DFT results

Crystal & Space group & Case & Method & Remark & Result \\
\hline
(110)-oriented AlRhFeHf surface & F$\bar{4}$3m & 10.8 Å thick film & MGGAC & doubtful & work function 4.48 eV \\
(100)-oriented Al$_2$BaTe$_4$ surface & P4/nbm & 12.7 Å thick film & GW (G₀W₀@PBEsol) & - & calculated smallest direct gap 3.313 eV \\
(100)-oriented ordered AgCl$_{0.5}$Br$_{0.5}$ surface & Fmm2 & 5.6 Å thick film & HSE & - & electron affinity 3.59 eV \\
YPd & P21/m & - & revTPSS & - & density of states within about 0.4 eV of the Fermi level 0.662 states/eV per atom \\
BiLaO$_4$ & P2$_1$/c & substitutional Ge on the Bi site ($\mathrm{Ge_{Bi}}$), substitution level 1/4 & HSE & doubtful & calculated widest gap near the Fermi level 2.283 eV \\
Ga$_3$Y$_5$ & C2/m & neutral Y monovacancy ($\mathrm{V_{Y}}$) (site 4 of 4), 32-atom cell, Y-rich growth conditions & GGA-PBEsol & - & defect formation energy 2.74 eV \\
Co$_7$Mo$_5$W & R3m & substitutional Ta on the W site ($\mathrm{Ta_{W}}$), substitution level 1/4 & r²SCAN & doubtful & substitution energy -0.68 eV \\
Zn$_4$Pt$_4$La$_3$ & C2/m & neutral La-on-Pt antisite ($\mathrm{La_{Pt}}$) (next to 2 Zn), 33 atoms/cell & GGA-PBEsol & - & density of states within about 0.4 eV of the Fermi level 0.583 states/eV per atom \\